DFT results

[MACE-MPA-0 (machine-learned potential)] tetragonal Nb4Mo3Cr (110) surface (P4/mmm, No. 123), 9.0 Å thin film: γ_surf = 2.4 J m-2
[HSEsol] RhAsTe (P213), (001) surface, 6.2 Å film: calculated smallest valence-to-conduction band gap at the same k-point = 0.802 eV
[LDA] orpiment (As2S3), Sb at the S position (site 1 of 3), 1 of 24 replaced: total magnetization of the cell = 1 μB, maximum local spin moment = 0.678 μB
[MN15-L] Ca2Rh3P (R-3m), neutral Rh vacancy, 24-atom cell: density of states within about 0.4 eV of the Fermi energy = 0.429 states/eV per atom